First-principles data

We ran ωB97X-D3(BJ) on vapor-phase SiH2 insertion into a bond of CuCl producing Cu(SiH2Cl) and found that its Hirshfeld charge on the Cu in the product is 0.25 e and its Hirshfeld charge on the Si in the product is 0.08 e.